| formula | symmetry | case | theory | remark | net magnetization [μB/atom] |
|---|---|---|---|---|---|
| TiCrAl6 | P4/mmm | - | TM | - | 0.24 |
| MnAl(101) surface | P4/mmm | 10.7 Å thick layer | r2SCAN | - | 1.40 |
| RhNi3 | I4/mmm | - | HSE06 | doubtful: the cells may be in different spin or electronic states, so their differences needn't come from the stated change | 0.97 |
| Co5GaB2 | Immm | - | HSE06 | doubtful: it relaxed to a cell whose proportions differ from the given one's by over 8% | 0.91 |
| ZrTiMoO6 | P1 | - | HSE06 | - | 0.22 |
| LiMnF4 | P21/c | (110) surface, 8.5 Å film | LDA+U | - | 0.67 |
| MnCoGa(110) surface | I4mm | 10.4 Å thick layer | HSE06 | - | 1.74 |
| Pd4Ni4Pt | I4/mmm | - | r2SCAN | - | 0.59 |
| PbRuTeO6 | P312 | (11-20) surface, 5.3 Å film | HLE16 | - | 0.00 |
| Mn2Ge | P63/mmc | - | r2SCAN | - | 1.98 |
| V2Ni3PtSi6 | Fmm2 | - | PBEsol | - | 0.04 |
| HfCrFeAl(110) surface | F-43m | 4.3 Å thick layer | mBEEF | - | 1.14 |
| Fe2Pt2PdNi(010) surface | Cm | 7.6 Å thick layer | r2SCAN | - | 1.45 |
| FePt2Ga | I4/mmm | - | SCAN+rVV10 | - | 0.88 |
| Nb2Cu | - | film, in (001) orientation,, t ≈ 9 Å, outermost Nb atoms replaced with Cr | v2-sregTM | - | 0.61 |
| Ir2MnTe6 | - | film, in (010) orientation,, slab thickness of about 8 Å, surface indexed in the ordered cell | r2SCAN | - | 0.33 |